First-principles data

formula & space group & case & functional & remark & result \\
\hline
gas-phase abstraction Ru(MeCp)2 + OH → Ru(cyclo[C(CH2)CHCHCHCH])(MeCp) + H2O & - & - & transition-state theory with Eckart tunneling on ωB97M-V//ωB97X-D3(BJ) & not checked against measurements; overstated, as the saddle lies below the reactants & log10 of the per-collision reaction probability at 100 °C in the high-pressure limit -2.9; log10 of the per-collision reaction probability at 200 °C in the high-pressure limit -3.1; log10 of the per-collision reaction probability at 300 °C in the high-pressure limit -3.3; log10 of the per-collision reaction probability at 400 °C in the high-pressure limit -3.3 \\
α-PdCl2(110) & - & reaction Pd(OCH3)* + Cl* → Pd vacancy + PdCl(OCH3)(g) at a top Pd atom (originally bonded to 4 Cl), 1.55 nm² cell & rev-vdW-DF2//r2SCAN+rVV10 & not checked against measurements & E$_{des}$ of the etch product 4.50 eV \\
IrSi & Pnma & freestanding [001]-oriented nanowire, 1.07 nm in diameter,, Ir$_{20}$Si$_{20}$ per period, 40 atoms in total & PBEsol on rescaled r2SCAN geometries & - & N(E$_{F}$) 0.458 states/(eV atom) \\
Pt(CH$_{2}$CHCH$_{2}$)$_{2}$* dissociation to Pt(CH$_{2}$CHCH$_{2}$)(CH$_{2}$CHCH)* + H* at the (111) surface of platinum & - & - & rev-vdW-DF2 & this method missed its lab check & intrinsic activation energy of the surface step, from the adsorbed reactant 0.87 eV; saddle-point energy with respect to the gaseous reactant -2.40 eV \\
clean GaAs (110) & - & reaction GaCl3(g) → GaCl2* + Cl* (dissociative adsorption; GaCl2 goes to the As atom and Cl to the Ga atom) at two bonded surface atoms (bare Ga and bare As), in-plane supercell area 1.35 nm² & HSE06-D3(BJ)//r2SCAN+rVV10 & r2SCAN+rVV10 missed its lab check on barriers & activation energy with respect to the adsorbed reactant 0.79 eV; transition-state energy relative to the separated reactants -1.70 eV; reverse reaction barrier 0.33 eV \\
corundum-type Ga$_{2}$O$_{3}$ & - & rhodium replacing gallium & DD-RSH-CAM & the carriers may be the host's own; a charge may not be stable; a further charge may be stable & max. stable charge state q 4 e \\
Al,Mo-codoped polar orthorhombic HfO$_{2}$ (Pca2₁) with 6.25% Al and 3.12% Mo on the cation sites & - & fully relaxed Hf$_{29}$Al$_{2}$MoO$_{64}$ supercell, one special quasi-random structure & r²SCAN & - & mean static relative permittivity at constant strain 25.4; static relative permittivity ε$_{r}$ along the long axis a at constant strain 19.6; low-frequency dielectric constant along [010], clamped cell 28.4; static dielectric constant along the polar c axis at fixed strain 28.3 \\
amorphous InGaZnO_x (In/Ga/Zn molar ratio 2/1/3) & - & O atom (neighbours In at 2.14 Å (which has 5 O), In at 2.24 Å (6 O), In at 2.26 Å (5 O), In at 2.30 Å (6 O)), pristine structure from quench run 4 & LAK ΔSCF on r2SCAN geometries & not checked against measurements; a learned potential made the glass & core-electron binding energy shift ΔCEBE of O 1s from the O mean in the defect-free film -0.04 eV \\